DFT results

r²SCAN gives W2CoPt (space group I4/mmm) a shear modulus G of 125 GPa, a Young's modulus of 327 GPa, a Poisson's coefficient ν of 0.31, a ρ of 18.1 g/cm3, a bulk modulus of elasticity of 283 GPa and a universal anisotropy index A^U of 2.2.
r²SCAN gives LaAg3P2S8 (space group C2/c) a shear modulus G of 11.2 GPa, a Young's modulus of 30.7 GPa, a Poisson's coefficient ν of 0.37, a ρ of 4.00 g/cm3, a bulk modulus of elasticity of 37.4 GPa and a universal anisotropy index A^U of 1.4.
r2SCAN+U predicts that CsU2O6 (space group Imma) has a shear modulus G of 44.2 GPa, a Young's modulus of 111 GPa, a Poisson's coefficient ν of 0.26, a ρ of 6.64 g/cm3, a bulk modulus of elasticity of 75.5 GPa and a universal anisotropy index A^U of 0.14. Experimentally, CsU2O6 (α, rhombohedral) has a density of 7.107 g/cm³ (single crystal, calculated from X-ray cell, X-ray diffraction).
r2SCAN+rVV10 gives In2P2S6 (space group Pc) a shear modulus G of 12.5 GPa, a Young's modulus of 30.6 GPa, a Poisson's coefficient ν of 0.23, a ρ of 3.36 g/cm3, a bulk modulus of elasticity of 17.5 GPa and a universal anisotropy index A^U of 0.58.
r²SCAN predicts that Hf2RhAl3 (space group R-3m) has a shear modulus G of 99.3 GPa, a Young's modulus of 245 GPa, a Poisson's coefficient ν of 0.23, a ρ of 8.99 g/cm3, a bulk modulus of elasticity of 152 GPa and a universal anisotropy index A^U of 0.02.
r²SCAN predicts that GdIr4B4 (space group P4_2/n) has a shear modulus G of 73.6 GPa, a Young's modulus of 201 GPa, a Poisson's coefficient ν of 0.37, a ρ of 14 g/cm3, a bulk modulus of elasticity of 247 GPa and a universal anisotropy index A^U of 1.2.
r²SCAN gives Ir2Ga (space group P2/m) a shear modulus G of 125 GPa, a Young's modulus of 326 GPa, a Poisson's coefficient ν of 0.31, a ρ of 17.9 g/cm3, a bulk modulus of elasticity of 284 GPa and a universal anisotropy index A^U of 0.24.
r²SCAN gives BeZnSn2As4 (space group I-42m) a shear modulus G of 40.6 GPa, a Young's modulus of 101 GPa, a Poisson's coefficient ν of 0.24, a ρ of 5.35 g/cm3, a bulk modulus of elasticity of 65.9 GPa and a universal anisotropy index A^U of 0.45.
r2SCAN+rVV10 gives MnGaAlSe4 (space group I-4) a shear modulus G of 21.9 GPa, a Young's modulus of 55.9 GPa, a Poisson's coefficient ν of 0.28, a ρ of 4.50 g/cm3, a bulk modulus of elasticity of 41.7 GPa and a universal anisotropy index A^U of 1.1.
r²SCAN predicts that Ca2ScOsO6 (space group P21/c) has a shear modulus G of 90.2 GPa, a Young's modulus of 230 GPa, a Poisson's coefficient ν of 0.28, a ρ of 5.73 g/cm3, a bulk modulus of elasticity of 172 GPa and a universal anisotropy index A^U of 0.18.
r²SCAN predicts that Rh8SnSb2 (space group Immm) has a shear modulus G of 73.6 GPa, a Young's modulus of 196 GPa, a Poisson's coefficient ν of 0.33, a ρ of 11.1 g/cm3, a bulk modulus of elasticity of 197 GPa and a universal anisotropy index A^U of 0.93.
r²SCAN predicts that Zr2CuGeSi3 (space group Cmcm) has a shear modulus G of 94.6 GPa, a Young's modulus of 229 GPa, a Poisson's coefficient ν of 0.21, a ρ of 5.86 g/cm3, a bulk modulus of elasticity of 131 GPa and a universal anisotropy index A^U of 0.30.